formula & space group & system & method & remark & γ$_{surf}$ [J m-2] \\
\hline
Ta$_3$Nb$_4$Rh & P4/mmm & (110) slab, film thickness 11.5 Å & DFT-HSE06 & doubtful: it includes the strain energy of another functional's geometry & 2.49 \\